Task: estimate the HSE06 result for interstitial H in amorphous Ga-Zn oxide (Ga:Zn = 1:1) (162-atom sample no. 1) (remark: a learned potential made the glass; the activation energy is too high, to judge by measurements).
Answer: long-range migration barrier from the deepest site (charge +1) 1.32 eV

Task: estimate the HISS result for interstitial H in amorphous In-Ga-Zn oxide (In:Ga:Zn = 3:2:1) (mean over samples) (remark: a learned potential made the glass; the activation energy is too high, to judge by measurements).
Answer: long-range migration barrier from the deepest site (charge +1) 1.39 eV

Q: What does DD-PBE0 give for an O vacancy in amorphous In-Ga-Zn oxide (In:Ga:Zn = 3:1:1) (168-atom sample no. 6) (remark: a learned potential made the glass; not checked against measurements)?
A: The long-range migration barrier from the deepest site (charge +2) is 1.80 eV.

Task: estimate the HSE06 (relaxed in HSE06) result for a-In2O3:H_i (180-atom supercell, sample 6) (remark: a learned potential made the glass; the activation energy is too high, to judge by measurements).
Answer: long-range migration barrier from the deepest site (charge +1) 1.39 eV

Task: estimate the HSE06 (relaxed in HSE06) result for a-In-Zn-O (In:Zn = 1:5) containing an H_i defect (150-atom supercell, sample 1) (remark: a learned potential made the glass; the activation energy is too high, to judge by measurements).
Answer: long-range migration barrier from the deepest site (charge +1) 1.33 eV

Q: What does r²SCAN give for oxygen vacancy in 3:1:2 amorphous In-Ga-Zn oxide (In:Ga:Zn cation ratio) (168-atom supercell, sample 6) (remark: a learned potential made the glass; not checked against measurements; corrected for the glass's own relaxation; a lower path may be missing)?
A: The long-range migration barrier from the deepest site (charge +2) is 1.39 eV.

Task: estimate the DD-PBE0 result for oxygen vacancy in 4:2:3 amorphous In-Ga-Zn oxide (In:Ga:Zn cation ratio) (168-atom supercell, sample 3) (remark: a learned potential made the glass; not checked against measurements; corrected for the glass's own relaxation).
Answer: long-range migration barrier from the deepest site (charge +2) 1.66 eV

Q: What does HISS give for oxygen vacancy in 1:2:1 amorphous In-Ga-Zn oxide (In:Ga:Zn cation ratio) (171-atom supercell, sample 3) (remark: a learned potential made the glass; not checked against measurements; the highest saddle's energy is only estimated; corrected for the glass's own relaxation)?
A: The long-range migration barrier from the deepest site (charge +2) is 1.77 eV.

Task: estimate the r²SCAN result for oxygen vacancy in 2:1:3 amorphous In-Ga-Zn oxide (In:Ga:Zn cation ratio) (162-atom supercell, sample 7) (remark: a learned potential made the glass; not checked against measurements).
Answer: long-range migration barrier from the deepest site (charge +2) 1.45 eV

Task: estimate the r²SCAN result for a-In-Zn-O (In:Zn = 1:1) containing an H_i defect (162-atom supercell, sample 7) (remark: a learned potential made the glass; the activation energy is too high, to judge by measurements).
Answer: long-range migration barrier from the deepest site (charge +1) 1.16 eV

Q: What does HISS give for oxygen vacancy in 2:1:2 amorphous In-Ga-Zn oxide (In:Ga:Zn cation ratio) (161-atom supercell, sample 2) (remark: a learned potential made the glass; not checked against measurements)?
A: The long-range migration barrier from the deepest site (charge +2) is 1.51 eV.

Task: estimate the HSE06 result for an O vacancy in amorphous InGaZnO4 of low density (5.53 g/cm³) (168-atom sample no. 2) (remark: a learned potential made the glass; not checked against measurements).
Answer: long-range migration barrier from the deepest site (charge +2) 1.64 eV